First-principles data

Q: What does DFT (LDA) give for InPbAsI2 (space group P-6m2, #187) (remark: doubtful: it includes the strain energy of another functional's geometry)?
A: The energy of formation is -0.35 eV per atom.

Q: What does SevenNet-l3i5 (machine-learned potential) give for GeSiO4 (space group F-43m)?
A: The energy of formation is -2.14 eV per atom.